Crystal, Space group, Functional, Lowest optical phonon at the zone centre (negative if imaginary) [cm⁻¹], Electron-phonon coupling constant λ, Electrons' mean free path at 300 K [nm]
Al2Ni3Y, Cmmm, DFT (PBEsol), 93.60, 0.395, 6.148